cubic BaTiO3 in Pm-3m, at 4 GPa by DFT (LDA) -> electron band mass 0.53 m_e; vs measured: BaTiO3 (P4mm): electron mass = 6.5 m_e (n-type)
CaCdF$_{4}$ in #123, +1.6% equibiaxial strain in (100), other strain components zero by revPBE -> electron band mass 0.54 m_e
ordered Ga$_{0.5}$Sc$_{0.25}$Al$_{0.25}$N in #160 by PET-OMat-S (machine-learned potential) -> stiffness matrix element C44 112.4 GPa, Poisson's ratio (Voigt–Reuss–Hill average) 0.247, longitudinal wave velocity of the polycrystalline aggregate 8.268 km/s, aggregate shear-wave velocity V$_{S}$ 4.789 km/s, Debye temperature from elastic constants 737.5 K
GaAl$_{2}$As$_{3}$ in #156, (11-20) in-plane biaxial strain of +1% by PET-OMAD-S (machine-learned potential) -> volume per atom 23 Å3/atom
ScRuP in #189, (0001) in-plane biaxial strain of +2% by PET-OMAD-S (machine-learned potential) -> volume per atom 15 Å3/atom
Ta$_{2}$NbN$_{3}$ in #156 by LAK -> N(E) within ~0.4 eV of E$_{F}$ 0.234 states/eV per atom
SnPtSe$_{4}$ in #156, constrained to the SnPtS$_{4}$ lattice by DFT-PBEsol -> N(E) within ~0.2 eV of E$_{F}$ 0.133 states/eV per atom
In2GaP2As in Imm2, +0.75% biaxial strain in the (001) plane by DFT-PBE -> computed minimum direct band gap 0.148 eV
W$_{2}$MoReSe$_{8}$ in #6 by r²SCAN+rVV10 -> computed band gap 0.0 eV
NaMnH3 in Pm-3m, +0.75% biaxial strain in the (111) plane by MS2 (remark: not the ground state) -> net spin moment 0.0 μB per atom
SbZn$_{3}$ in #221, constrained to the TiZn$_{3}$ lattice by WC -> N(E) within ~0.2 eV of E$_{F}$ 0.301 states/eV per atom
ordered W$_{0.5}$Mo$_{0.5}$Se$_{1.25}$Te$_{0.75}$ in #156 by r²SCAN+rVV10 -> computed minimum direct band gap 0.970 eV
TiTaCo$_{6}$ in #123, uniaxial ε_[100] = +3.6%, ε$_{⊥}$ = 0 by SevenNet-l3i5 (machine-learned potential) -> strain-induced change in total energy 10.77 meV/atom, uniaxial stress σ (positive in tension) 7.856 GPa
TiHfO4 in Cmmm by DFT-PBE (remark: without LO-TO splitting) -> highest optical phonon frequency at Γ 777 cm⁻¹
LaYO3 in P3m1, on the lattice of LaScO3 by DFT (LDA) -> computed minimum direct band gap 4.335 eV
ordered Mg$_{0.4}$Hg$_{0.6}$Se in #44 by GW (G0W0 from PBE) -> computed band gap 0.9 eV
Sr$_{2}$AlBiO$_{6}$ in #123 by DFT-PBEsol (remark: doubtful) -> N(E) within ~0.2 eV of E$_{F}$ 0.080 states/eV per atom
ordered Hg$_{0.5}$Mg$_{0.5}$Te in #186 by DFT-PBE -> arithmetic mean of the Voigt and Reuss shear moduli 12.21 GPa, isotropic Young's modulus in the Voigt–Reuss–Hill (VRH) scheme 32.70 GPa, stiffness matrix element C11 53.12 GPa, stiffness matrix element C12 28.54 GPa, stiffness matrix element C13 21.77 GPa
alpha-lead(II) oxide by rev-vdW-DF2 -> computed band gap 1.4 eV; vs measured: band gap = 1.92 eV (α-PbO litharge, tetragonal)
ZnSe in F-43m, on the lattice of ZnS by r²SCANh -> computed minimum direct band gap 3.321 eV; vs measured: unstrained ZnSe (wurtzite, P63mc): band gap = 2.8 eV
cobalt(II) bromide, nanosheet by DFT-HSE06 -> computed band gap 3.2 eV
Ga$_{3}$NPAs in #156, (11-20) in-plane biaxial strain of +1.2% by DFT-PBE -> N(E) within ~0.2 eV of E$_{F}$ 0.089 states/eV per atom, strain-induced change in total energy 2.363 meV/atom, average in-plane normal stress (+ tensile, − compressive) 1.732 GPa
ZrTa$_{2}$Fe in #123 by DFT (LDA) -> volume per atom 16 Å3/atom
GeSi3O8 in C2 by LAK -> harmonic average of the effective mass of holes over crystal directions 2.454 m_e